First-principles data

r2SCAN ΔSCF on r2SCAN+rVV10 geometries predicts that a C atom (bonded to 3 H and B; C-B 1.61 Å; one of 2 alike) of intact adsorbed BMe3 on (0001) face of ruthenium with 25% of its hcp hollows filled by oxygen in a 2×2 superstructure (adsorbate coverage of 0.99 per nm²) (remark: its lab check passed, but had no case like this) has a C 1s BE (vs. E_F, one-point calibration to experiment) of 282.48 eV.

ωB97M-V/SMD//B3LYP-D4 predicts that the aqueous cleavage of the Si-O bond of Si(CH(CH3)2)(OH)2-OSiH3 (a cluster model of a low-k film or a silane's monolayer) by water (microsolvated by 3 additional waters, in pure water, associative channel) (remark: this method missed its lab check) has a maximum Gibbs energy rise from the reactants or any minimum to a later transition state at 25 °C of 112.1 kJ/mol and a decadic logarithm of the Eyring–Polanyi rate per bond in s⁻¹ at 25 °C in neat water of -6.9.

rev-vdW-DF2 predicts that a 3-atom W cluster on bare GaN(10-10) (lowest form found, unreacted with the surface) (remark: the same calculation in r2SCAN+rVV10 missed its lab check) has a cluster binding energy per atom vs. separated adatoms on the surface (positive = bound) of 0.85 eV, an energy per atom relative to the bulk metal of 2.92 eV and an average binding energy per atom of the supported cluster, free-atom reference (positive = bound) of 5.81 eV.

r2SCAN+rVV10 predicts that C2H6 on fully dehydroxylated α-quartz SiO2(0001), closed by siloxane bridges (adsorbed without dissociation, 0.70/nm²) (remark: not checked against measurements) has an E_ads (negative for stable adsorption) of -0.18 eV.

r²SCAN predicts that Li on Zn's site next to a vacancy of Zn in wurtzite ZnO (P63mc) (in its lowest form at each charge) (remark: the pair may not be bound; its two charges lie on unlike sites or axes; not checked against measurements) has a transition level ε(-2/-3) measured from the VBM of 1.13 eV, a linear pressure coefficient of ε(-2/-3) − E_VBM of 10 meV/GPa and a d[E_C − ε(-2/-3)]/dP of 0 meV/GPa.

r²SCAN gives an H atom (neighbours Zn at 1.77 Å (which has 4 O), In at 2.38 Å (5 O); nearest O at 2.29 and 2.43 Å) with the most spin in its sphere at interstitial H (charge 0; as H on metal; nearest metals Zn at 1.8 Å, In at 2.4 Å, Zn at 2.6 Å, In at 2.7 Å and Zn at 2.8 Å) in amorphous InGaZnO4 of low density (5.24 g/cm³) (remark: a learned potential made the glass; the structure isn't a minimum in HSE06; this form is never the stable one in HSE06) a s-projected atomic spin population (PAW sphere) of 0.213 electrons.

HISS gives an N vacancy near the interface of Si3N4 on the polar faces of GaN (5.5 Å into amorphous Si3N4 from interface 1 (Ga face, (0001), of GaN), site bonded to 3 Si, E_F at the GaN VBM, relative to N2 molecules) (remark: one site in one model; not checked against measurements) a defect formation energy E_f for q = +1 of -0.26 eV.

LC-ωPBE-D3(BJ)/SMD//B3LYP-D4 predicts that H3PO4-mediated Si–N bond cleavage in the Si(OH)3-NH2 cluster model of SiN_x in water (2 additional explicit water molecules, 1 M etchant, associative mechanism) (remark: this method missed its lab check; the change with temperature is unreliable; ωB97M-V's Si-N barriers are far below those from measured etch rates) has a log10 of the Eyring rate constant per bond (s⁻¹) at 80 °C and 1 M etchant of 8.2 and a log10 of the Eyring rate constant per bond (s⁻¹) at 160 °C and 1 M etchant of 9.2.